Computed values

Crystal; Symmetry; System; Functional; Remark; Result
Yb2Ge2O7; No. 227; at 600 K; DFT-r2SCAN; -; "median mean free path of heat-carrying phonons 24 nm; median group speed of heat-conducting phonon modes 3.4 km s⁻¹; median τ of heat-carrying phonons 7.6 ps"
HgMoO4; No. 15; -; DFT-r2SCAN; -; "shortest Mo–O bond length 1.72 Å; shortest Hg–O bond length 2.04 Å"
FeSbO2F2; No. 15; -; r2SCAN+U; -; "rms displacement of Fe along the a axis at 298 K 0.066 Å; b-axis RMS displacement of Fe at 298 K 0.072 Å; square root of the c-axis mean-square displacement (MSD) of Fe at 298 K 0.070 Å; rms displacement of Sb along the a axis at 298 K 0.075 Å; b-axis RMS displacement of Sb at 298 K 0.076 Å; square root of the c-axis mean-square displacement (MSD) of Sb at 298 K 0.083 Å"
Gd3AlC; No. 221; -; DFT-r2SCAN; -; "one-dimensional rms displacement of Gd atoms at 0 K 0.037 Å; one-dimensional rms displacement of Al atoms at 0 K 0.061 Å; one-dimensional rms displacement of C atoms at 0 K 0.062 Å"
half-Heusler TiRhSb; No. 216; -; r2SCAN + SOC; The undoped crystal's own electrons and holes change the coefficient by 10 μV/K or more up to 10¹⁹ per cm³ at 900 K, and the second set's often at heavier doping and lower temperature too. Those values hang on the gap, and on giving electrons and holes the same relaxation time; "relaxation-time-normalized electrical conductivity of the undoped crystal at 600 K 0.0018 ×10¹⁸ per Ω m s; relaxation-time-normalized electrical conductivity of the undoped crystal at 900 K 0.065 ×10¹⁸ per Ω m s"
Sr6YMn(BO3)6; No. 2; -; r2SCAN+U; -; "F_vib including zero-point energy at 50 K 87 meV atom⁻¹; F_vib including zero-point energy at 100 K 86 meV atom⁻¹; F_vib including zero-point energy at 200 K 76 meV atom⁻¹; F_vib including zero-point energy at 298 K 60 meV atom⁻¹; F_vib including zero-point energy at 600 K -21 meV atom⁻¹; F_vib including zero-point energy at 1000 K -181 meV atom⁻¹"
Cu2NiSiS4; Fmm2; -; DFT-r2SCAN; -; "one-dimensional rms displacement of Cu atoms at 298 K 0.113 Å; one-dimensional rms displacement of Ni atoms at 298 K 0.098 Å; one-dimensional rms displacement of Si atoms at 298 K 0.083 Å; one-dimensional rms displacement of S atoms at 298 K 0.088 Å"
Na2Ga2GeS6; Fdd2; holes; r2SCAN + SOC; -; "maximum power factor divided by relaxation time at 300 K 5.7 ×10¹⁰ W/(m K² s); maximum power factor divided by relaxation time at 600 K 9.1 ×10¹⁰ W/(m K² s); maximum power factor divided by relaxation time at 900 K 11 ×10¹⁰ W/(m K² s)"
MnTi2O5; Cmcm; -; r2SCAN+U; -; E_f -3.00 eV/atom
NaAlO2; No. 33; at 600 K; DFT-r2SCAN; -; "lattice thermal conductivity κL in the a direction 4.0 W/(m K); lattice thermal conductivity along [010] 5.3 W/(m K); c-axis lattice thermal conductivity 4.4 W/(m K)"
chalcopyrite MgGeAs2; -; mobile holes (h⁺); r2SCAN + SOC; -; "S (300 K, doping 1e+18 cm⁻³) 373 μV K⁻¹; S (300 K, doping 1e+19 cm⁻³) 204 μV K⁻¹; S (300 K, doping 1e+20 cm⁻³) 112 μV K⁻¹; S (300 K, doping 1e+21 cm⁻³) 46 μV K⁻¹"
Y4C7; No. 14; mobile holes (h⁺); HSE06 + SOC; -; "maximum power factor divided by relaxation time at 300 K 4.8 ×10¹⁰ W/(m K² s); maximum power factor divided by relaxation time at 600 K 14 ×10¹⁰ W/(m K² s); maximum power factor divided by relaxation time at 900 K 27 ×10¹⁰ W/(m K² s)"
NiV2O6; No. 15; -; r2SCAN+U; -; "mean on-site interatomic force constant (IFC) for Ni 162 N/m; mean on-site interatomic force constant (IFC) for V 755 N/m; mean on-site interatomic force constant (IFC) for O 258 N/m"
Ag2TiF6; No. 162; mobile holes (h⁺); HSE06 + SOC; The holes are so heavy that they may hop rather than move in bands, which the calculation assumes; "maximum power factor divided by relaxation time at 300 K 17 ×10¹⁰ W/(m K² s); maximum power factor divided by relaxation time at 600 K 15 ×10¹⁰ W/(m K² s); maximum power factor divided by relaxation time at 900 K 12 ×10¹⁰ W/(m K² s)"
Sr3Ge2N2; No. 11; -; HSE06 + SOC; -; "intrinsic charge-carrier density (ni, 300 K) 3.6e+21 per cm³; intrinsic charge-carrier density (ni, 600 K) 3.6e+21 per cm³; intrinsic charge-carrier density (ni, 900 K) 3.6e+21 per cm³"
Eu2MgSi2O7; P-421m; at 600 K; DFT-r2SCAN; -; "median mean free path of heat-carrying phonons 8.9 nm; median group speed of heat-conducting phonon modes 2.6 km s⁻¹; median τ of heat-carrying phonons 3.6 ps"
LiGe; I41/a; holes; HSE06 + SOC; -; "S (300 K, doping 1e+18 cm⁻³) -6 μV K⁻¹; S (300 K, doping 1e+19 cm⁻³) -4 μV K⁻¹; S (300 K, doping 1e+20 cm⁻³) 15 μV K⁻¹; S (300 K, doping 1e+21 cm⁻³) 24 μV K⁻¹"
ordered Sr0.8Ca0.2Te; No. 139; at 600 K; r2SCAN+rVV10; -; "κL 3.4 W/(m K); isotopically pure κph 3.5 W/(m K); κ_lat (grain size 100 nm) 2.6 W/(m K); lattice heat diffusivity 3.0 mm²/s; ρc_v 1.14 MJ/(m³ K); heat-capacity-weighted relative anharmonic linewidth (% of phonon frequency) 3.5"
Ba3Nb2MoO9; No. 164; at 300 K; r2SCAN+U; -; "median mean free path of heat-carrying phonons 36 nm; median group speed of heat-conducting phonon modes 3.1 km s⁻¹; median τ of heat-carrying phonons 11 ps"
Ca2InRuO6; No. 14; at 600 K; DFT-r2SCAN; -; "frequency at which the normalised accumulated lattice thermal conductivity reaches 50% 67 cm⁻¹; frequency at which the normalised accumulated lattice thermal conductivity reaches 90% 212 cm⁻¹"
BaAu2F8; No. 82; mobile electrons; r2SCAN + SOC; The electrons are so heavy that they may hop rather than move in bands, which the calculation assumes; "S (600 K, doping 1e+18 cm⁻³) -809 μV K⁻¹; S (600 K, doping 1e+19 cm⁻³) -610 μV K⁻¹; S (600 K, doping 1e+20 cm⁻³) -412 μV K⁻¹; S (600 K, doping 1e+21 cm⁻³) -213 μV K⁻¹"
Y3WO6(BO3); No. 173; at 300 K; DFT-r2SCAN; -; "median mean free path of heat-carrying phonons 18 nm; median group speed of heat-conducting phonon modes 3.0 km s⁻¹; median τ of heat-carrying phonons 5.3 ps"
CsHoSiS4; No. 19; -; r2SCAN+rVV10; -; specific heat at constant volume at 298 K 0.339 J g⁻¹ K⁻¹
Na2Tl2B10O17; No. 15; -; DFT-r2SCAN; -; "first moment of the normalized sodium partial phonon density of states 179 cm⁻¹; first moment of the normalized thallium partial phonon density of states 39 cm⁻¹; first moment of the normalized boron partial phonon density of states 899 cm⁻¹; first moment of the normalized oxygen partial phonon density of states 571 cm⁻¹"
spinel CuZr2S4; -; -; DFT-r2SCAN; -; "first moment of the normalized copper partial phonon density of states 132 cm⁻¹; first moment of the normalized zirconium partial phonon density of states 145 cm⁻¹; first moment of the normalized sulfur partial phonon density of states 263 cm⁻¹"
YCuSc4S8; No. 160; -; DFT-HSE06; -; "high-frequency dielectric constant 6.12; real part of the refractive index 2.47; Δn 0.019; normal-incidence reflectivity from ε∞ 0.180; electronic polarizability 46.0 Å³ per formula unit"
ordered CaHf0.5Zr0.5N2; No. 10; -; HSE06 + SOC; -; undoped thermopower S at 900 K with relaxation time inversely proportional to the DOS -243 μV K⁻¹
Fe2TiO4; No. 15; at 300 K; r2SCAN+U; -; "frequency at which the normalised accumulated lattice thermal conductivity reaches 50% 59 cm⁻¹; frequency at which the normalised accumulated lattice thermal conductivity reaches 90% 187 cm⁻¹"
Ba4FeTi2O10; No. 64; at 600 K; r2SCAN+U; -; "median mean free path of heat-carrying phonons 5.1 nm; median group speed of heat-conducting phonon modes 2.5 km s⁻¹; median τ of heat-carrying phonons 2.3 ps"
Ag2SnSeS2; No. 36; mobile holes (h⁺); r2SCAN + SOC; The undoped crystal's own electrons and holes change the coefficient by 10 μV/K or more up to 10¹⁹ per cm³ at 600 K and up to 10²⁰ at 900 K, and the second set's often at heavier doping and lower temperature too. Those values, of which some even have their sign reversed, hang on the gap, and on giving electrons and holes the same relaxation time. r2SCAN usually makes a gap too narrow. HSE06 gives these bands a gap of 1.04 eV; "S (300 K, doping 1e+18 cm⁻³) 621 μV K⁻¹; S (300 K, doping 1e+19 cm⁻³) 425 μV K⁻¹; S (300 K, doping 1e+20 cm⁻³) 241 μV K⁻¹; S (300 K, doping 1e+21 cm⁻³) 86 μV K⁻¹"
Y4Te2SeS4; No. 12; mobile holes (h⁺); r2SCAN + SOC; -; "S (300 K, doping 1e+18 cm⁻³) 574 μV K⁻¹; S (300 K, doping 1e+19 cm⁻³) 379 μV K⁻¹; S (300 K, doping 1e+20 cm⁻³) 203 μV K⁻¹; S (300 K, doping 1e+21 cm⁻³) 85 μV K⁻¹"
filled skutterudite LaPt4Ge12; -; -; DFT-r2SCAN; -; "(1/ρ)(dρ/dT) at 300 K 0.35 % per K; electrical resistivity at 77 K 17 uOhm cm; resistivity of a 8 nm nanowire along the most favorable of the three axes at 300 K 120 uOhm cm; current-weighted carrier mean free path ℓ (300 K) 2.4 nm; τ_Drude (300 K) 3.8 fs; electronic thermal conductivity from the Wiedemann–Franz law at 300 K 7.6 W/(m K)"